DFT results

Q: What does MACE-MPA-0 (machine-learned potential) give for Se on the Br site in monoclinic Th₂N₂BrCl [P2₁/m, no. 11] (1/4 substitution)?
A: The energy of substitution is 0.90 eV.

Q: What does PET-OMAD-S (machine-learned potential) give for Cd substituting for In in alpha′-Ag3In [Pm-3m] (1 in 8)?
A: The energy of substitution is -0.06 eV.

Task: estimate the SevenNet-0 (machine-learned potential) result for P on the Ge site (site 5 of 7) in trigonal Ge₇C [P3m1, no. 156] (1/28 substitution) (remark: doubtful: it relaxed to a cell whose proportions differ from the given one's by over 8%).
Answer: energy of substitution -0.41 eV

Task: estimate the r²SCAN result for Sb on the Se site (next to 2 Mo and 1 W) in a sheet of ordered W₀.₅Mo₀.₅Se₂ (1/24 substitution) (remark: doubtful: it includes the strain energy of another functional's geometry).
Answer: energy of substitution 2.25 eV

Task: estimate the BLYP result for Au substituting for Ni in rutile NiF2 [P42/mnm] (1 in 8) (remark: not the ground state; doubtful: it includes the strain energy of another functional's geometry).
Answer: energy of substitution 3.70 eV

Task: estimate the GGA-PBE result for Bi on the Pb site in B1 PbTe (1/16 substitution) (remark: doubtful: it includes the strain energy of another functional's geometry).
Answer: energy of substitution 0.76 eV

Task: estimate the PET-MAD-S 1.6 (machine-learned potential) result for Hf on the Y site in cubic Laves phase Ir₂Y (1/8 substitution).
Answer: energy of substitution 0.53 eV

Task: estimate the GGA-PBE result for Hf on the Ta site in cubic ordered Ta₀.₅Nb₀.₅Co₂ [F-43m, no. 216] (1/4 substitution) (remark: doubtful: it includes the strain energy of another functional's geometry).
Answer: energy of substitution -0.44 eV

Task: estimate the GGA-PBE result for Pb on the Cu site in trigonal Cu₂CaSrSb₂ [P-3m1, no. 164] (1/8 substitution).
Answer: energy of substitution 1.68 eV

Q: What does PET-MAD-S 1.6 (machine-learned potential) give for Si on the Sb site in cubic CdAgSb [F-43m, no. 216] (1/8 substitution)?
A: The energy of substitution is 1.01 eV.

Task: estimate the r2SCAN+rVV10 result for Pb substituting for Al (site 3 of 5) in GaAl5P3As3 [P3m1] (1 in 20).
Answer: energy of substitution 2.73 eV

Q: What does r²SCAN give for P on the S site (next to 4 Hf and 1 Zr) in tetragonal ZrHfGe₂S₂ [P4mm, no. 99] (1/8 substitution)?
A: The energy of substitution is 0.81 eV.

Q: What does SevenNet-0 (machine-learned potential) give for As on the Se site (site 7 of 7) in monoclinic W₂Nb₂SSe₇ [Pm, no. 6] (1/14 substitution) (remark: doubtful: it includes the strain energy of another functional's geometry)?
A: The energy of substitution is 0.95 eV.

Task: estimate the PET-OMAD-S (machine-learned potential) result for As on the P site (3-fold site) in hexagonal NiMoP [P-62m, no. 189] (1/9 substitution).
Answer: energy of substitution 1.29 eV

Q: What does PBE+D2 give for In substituting for Al in AlN [Fm-3m] (1 in 16) (remark: doubtful: it includes the strain energy of another functional's geometry)?
A: The energy of substitution is 5.28 eV.

Task: estimate the r²SCAN result for In on the Au site in hexagonal AuScSi [P-6m2, no. 187] (1/8 substitution).
Answer: energy of substitution 2.07 eV

Task: estimate the PET-MAD-S 1.6 (machine-learned potential) result for Y substituting for Zr in ZrTiC2 [R-3m] (1 in 7).
Answer: energy of substitution 2.07 eV

Task: estimate the vdW-DF-cx result for P substituting for S (site 5 of 5) in Hf3S5Se [P3m1] (1 in 20) (remark: doubtful: it includes the strain energy of another functional's geometry).
Answer: energy of substitution 2.82 eV

Task: estimate the LDA result for Sn substituting for Al (next to 2 Ir and 6 Rh) in IrRh2Al3 [C2/m] (1 in 12).
Answer: energy of substitution 2.34 eV

Task: estimate the r²SCAN result for Cu on the Hg site in tetragonal ordered Hg₀.₂₅Zn₀.₇₅S [P-4m2, no. 115] ((001) biaxial strain ε∥ = +1.2% (ordered-cell indexing), 1 of 4 sublattice sites).
Answer: energy of substitution 0.26 eV

Task: estimate the PET-MAD-S 1.6 (machine-learned potential) result for Sn substituting for In (site 2 of 4) in In7As4Sb3 [P1] (1 in 14).
Answer: energy of substitution 0.55 eV

Q: What does GGA-PBE give for Sn on the Hf site in tetragonal HfO₂ [P4₂/nmc, no. 137] (doped at 1 in 8, biaxially strained by +0.75% in the (001) plane) (remark: doubtful)?
A: The energy of substitution is 6.06 eV.

Task: estimate the PET-OMat-S (machine-learned potential) result for In on the W site in hexagonal VWS₄ [P-6m2, no. 187] (1/4 substitution) (remark: doubtful: it includes the strain energy of another functional's geometry).
Answer: energy of substitution 4.74 eV

Q: What does LDA give for Br on the I site (site 1 of 2) in beta-BiI (1/12 substitution) (remark: doubtful: it includes the strain energy of another functional's geometry)?
A: The energy of substitution is -0.22 eV.